{"formula": "LaMo2Si2C", "sg": "No. 123", "xc": "HSE", "elastic constant C33 [GPa]": 313.7, "elastic constant C44 [GPa]": 103.7, "Poisson's ratio (Hill average)": 0.238, "longitudinal speed of sound in a polycrystal [km/s]": 7.041, "transverse speed of sound in a polycrystal [km/s]": 4.130, "elastic Debye temperature [K]": 539.5}
{"formula": "HgSnGaF6", "sg": "No. 143", "xc": "rVV10", "elastic constant C33 [GPa]": 30.01, "elastic constant C44 [GPa]": 11.87, "Poisson's ratio (Hill average)": 0.315, "longitudinal speed of sound in a polycrystal [km/s]": 2.678, "transverse speed of sound in a polycrystal [km/s]": 1.393, "elastic Debye temperature [K]": 189.2}
{"formula": "Ti3Bi2", "sg": "No. 166", "xc": "GGA-PBEsol", "elastic constant C33 [GPa]": 145.9, "elastic constant C44 [GPa]": 50.51, "Poisson's ratio (Hill average)": 0.308, "longitudinal speed of sound in a polycrystal [km/s]": 3.962, "transverse speed of sound in a polycrystal [km/s]": 2.086, "elastic Debye temperature [K]": 253.2}
{"formula": "Hf3Ni2Cu", "sg": "No. 123", "xc": "GGA-PBEsol", "elastic constant C33 [GPa]": 191.1, "elastic constant C44 [GPa]": 46.14, "Poisson's ratio (Hill average)": 0.382, "longitudinal speed of sound in a polycrystal [km/s]": 4.085, "transverse speed of sound in a polycrystal [km/s]": 1.783, "elastic Debye temperature [K]": 239.1}